Nb₃S₂ (space group I4/mmm, tetragonal) | rVV10 | electronic DOS in a window of about ±0.4 eV centered on the Fermi energy 0.576 states/eV per atom
ZrV2N3 (space group P4/mmm), on the lattice of ZrTi2N3 | LDA | electronic DOS in a window of about ±0.4 eV centered on the Fermi energy 0.894 states/eV per atom | spin polarization P close to the Fermi level 8.94 % | largest atomic spin magnetic moment 0.447 μB
Mn₂Co₃RuSn₂ (space group Fmmm, orthorhombic) | AM05 | electronic DOS in a window of about ±0.4 eV centered on the Fermi energy 0.663 states/eV per atom | spin polarization P close to the Fermi level 35.78 % | largest atomic spin magnetic moment 3.269 μB
CrAl₅ (space group P6₃22, hexagonal), with the lattice vectors of MoAl₅ | r2SCAN | electronic DOS in a window of about ±0.4 eV centered on the Fermi energy 0.302 states/eV per atom
La2SbSe (space group C2/m) | PBEsol | electronic DOS in a window of about ±0.4 eV centered on the Fermi energy 0.461 states/eV per atom
MnPd (space group P4/mmm, tetragonal) | WC | electronic DOS in a window of about ±0.4 eV centered on the Fermi energy 0.561 states/eV per atom | largest atomic spin magnetic moment 3.530 μB [experiment: MnPd (CuAuI type, P4/mmm): ordered moment 4.4 μB (for Mn, 298 K, neutron diffraction)]
La2Rh2Au (space group P2/m) | PBEsol | electronic DOS in a window of about ±0.4 eV centered on the Fermi energy 0.632 states/eV per atom
VCu₂ (space group Cmcm, orthorhombic) | rev-vdW-DF2 | electronic DOS in a window of about ±0.4 eV centered on the Fermi energy 0.916 states/eV per atom
Sc₃AuIn₂ (space group P4/mmm, tetragonal) | HSE06 | electronic DOS in a window of about ±0.4 eV centered on the Fermi energy 0.584 states/eV per atom
V₃Zn₆Al₂Ga (space group C2/m, monoclinic), (001) plane strained biaxially by -2.25% | optB86b-vdW | electronic DOS in a window of about ±0.4 eV centered on the Fermi energy 0.377 states/eV per atom
CuNb₂S₅O (space group P1, triclinic) | vdW-DF-cx+U | electronic DOS in a window of about ±0.4 eV centered on the Fermi energy 0.307 states/eV per atom
Mo₃CP₂ (space group R32, rhombohedral) | HSE06 | electronic DOS in a window of about ±0.4 eV centered on the Fermi energy 0.353 states/eV per atom
ZrNb5N6 (space group P-6m2) | LDA | electronic DOS in a window of about ±0.4 eV centered on the Fermi energy 0.258 states/eV per atom
MgTaPt₆ (space group Cmmm, orthorhombic) | LDA | electronic DOS in a window of about ±0.4 eV centered on the Fermi energy 0.839 states/eV per atom
ordered NbSe₀.₇₅S₁.₂₅ (space group Cm, monoclinic) | vdW-DF2 | electronic DOS in a window of about ±0.4 eV centered on the Fermi energy 0.581 states/eV per atom
ScCoAgZn (space group Imm2) | HSE12s | electronic DOS in a window of about ±0.4 eV centered on the Fermi energy 0.428 states/eV per atom | spin polarization P close to the Fermi level 4.85 % | largest atomic spin magnetic moment 1.972 μB